DFT results

crystal & space group & case & theory & remark & result & measured \\
\hline
alpha-elemental boron & - & -1.6% uniaxial strain along [11-20] & TASK & - & harmonic average of the effective mass of holes over crystal directions 0.234 m0 & unstrained B (β-rhombohedral, R-3m): hole mass 1.8 m_e \\
tantalum mononitride (TaN) & P6$_{3}$/mmc, hexagonal & on the lattice of HfN & DFT (r2SCAN) & doubtful & ⟨v$_{F}$⟩ 5.116 10⁵ m/s & - \\
Cr$_{3}$GaC$_{2}$ & P6$_{3}$/mmc, hexagonal & +0.5% uniaxial strain along [11-20] & PET-OMat-S (machine-learned potential) & - & volume 10.4 Å3/atom & - \\
RhAl2Cu2 & P4/m & - & PET-MAD-S 1.6 (machine-learned potential) & doubtful: it relaxed to a cell whose proportions differ from the given one's by over 8% & volume 12.8 Å3/atom & - \\
Pd$_{3}$Co$_{2}$ & Cmmm, orthorhombic & spins 120° spiral & DFT-PBEsol & - & calculated energy gap 0.00 eV & - \\
Ti$_{6}$ZnBi$_{2}$ & P-62m, hexagonal & on the lattice of Zr6ZnBi2 & DFT (LDA) & - & density of states within about 0.2 eV of the Fermi energy 0.960 states/eV per atom & - \\
NaP$_{3}$O$_{8}$ & C2/m, monoclinic & -1% uniaxial strain along [001] & hybrid DFT (HSE06) & - & calculated minimum direct energy gap 6.962 eV & - \\
mercuric selenide (HgSe) & P3$_{2}$21, trigonal & - & hybrid DFT (HSE06) & doubtful: two programs disagree under PBEsol & harmonic average of the effective mass of holes over crystal directions 4.289 m0 & HgSe (zinc blende, F-43m): hole mass 0.78 m_e \\
Mn$_{2}$Al & I4/mmm, tetragonal & +0.5% biaxial strain in the (110) plane & DFT (r2SCAN) & - & a 2.777 Å; c 8.845 Å; mass density 6.663 g/cc; mean nearest-neighbour (NN) spacing 2.395 Å; smallest first-neighbour distance of aluminum 2.509 Å; longest Al bond length in the first coordination shell 2.851 Å & - \\
V$_{4}$CrCo$_{3}$ & P4/mmm, tetragonal & -1% biaxial strain in the (001) plane & PBEsol+DMFT & - & largest persistent d-electron local moment in the paramagnet 0.789 μ_B; maximum instantaneous local moment of a d shell 1.957 μ_B; mass enhancement m*/m 1.884 & - \\
Pt$_{7}$Al & Fm-3m, cubic & +1% uniaxial strain along [111] & DFT (LDA) & doubtful: the average over energy may be far from the value at the Fermi level itself, and can even change the other way & density of states within about 0.2 eV of the Fermi energy 1.097 states/eV per atom & - \\
SmMn$_{2}$Ge$_{2}$ & I4/mmm, tetragonal & - & hybrid DFT (HSE06) & - & density of states within about 0.2 eV of the Fermi energy 0.377 states/eV per atom; spin polarization near the Fermi level 42.61 %; largest single-site spin moment (m$_{max}$) 5.768 μ_B & - \\
Fe$_{5}$Co$_{6}$Ga & Cmmm, orthorhombic & - & DFT (r2SCAN) & - & density of states within about 0.4 eV of the Fermi energy 0.274 states/eV per atom; spin polarization near the Fermi level 9.17 %; modulus of rigidity (Hill average) 118.6 GPa; Hill Young's modulus E$_{H}$ 297.6 GPa; largest single-site spin moment (m$_{max}$) 3.092 μ_B; polycrystalline Poisson's ratio ν (Hill average) 0.255 & - \\
Ni$_{2}$Se$_{3}$ & R-3m, rhombohedral & on the lattice of Pd2Se3 & DFT (LDA) & - & density of states within about 0.2 eV of the Fermi energy 0.699 states/eV per atom & - \\
TiCr2AlC2 & P63/mmc & -1% uniaxial strain along [0001] & HISS & - & net magnetic moment μ 0.78 μB/atom & - \\
Mo$_{4}$AlRuN$_{2}$ & P-6m2, hexagonal & -1% uniaxial strain along [11-20] & MACE-MPA-0 (machine-learned potential) & - & strain energy 0.994 meV atom⁻¹; axial stress under uniaxial loading (tensile positive) -2.576 GPa & - \\
Au$_{2}$CuPbSe$_{4}$ & I-42m, tetragonal & - & DFT-PBEsol & without LO-TO splitting & top zone-centre optical mode 205 cm⁻¹ & - \\
trilithium vanadate (Li$_{3}$VO$_{4}$) & P2/c, monoclinic & on the lattice of Li3NbO4 & DFT (r2SCAN) & - & average electron effective mass 3.45 m0 & - \\
Cr$_{2}$TiW$_{2}$N$_{5}$ & P3m1, trigonal & +1% biaxial strain in the (0001) plane & DFT-PBEsol & - & a 2.825 Å; c 13.45 Å; mass density 10.53 g/cc; mean nearest-neighbour (NN) spacing 2.097 Å; smallest first-neighbour distance of titanium 2.130 Å; longest Ti bond length in the first coordination shell 2.177 Å & - \\
Mn2IrCo2PdGa2 & Pmmm & - & BEEF-vdW & - & density of states within about 0.4 eV of the Fermi energy 0.485 states/eV per atom; spin polarization near the Fermi level 29.44 %; largest single-site spin moment (m$_{max}$) 3.371 μ_B & - \\
Ti2CoCu & I4/mmm & - & LDA (VWN) & - & net magnetic moment μ 0.00 μB/atom & - \\
HfMo3N4 & C2/m & -1% uniaxial strain along [001] & DFT (r2SCAN) & - & volume 10.4 Å3/atom & - \\
zirconium pentatelluride (ZrTe$_{5}$) & Cmcm, orthorhombic & -1% biaxial strain in the (001) plane & SCAN+rVV10 & - & strain energy 1.160 meV atom⁻¹; average in-plane stress (σ$_{xx}$ + σ$_{yy}$)/2 (tensile > 0) -0.558 GPa & - \\
La$_{2}$RhPdB$_{2}$N$_{2}$ & C222, orthorhombic & - & DFT (r2SCAN) & - & volume 14.2 Å3/atom & - \\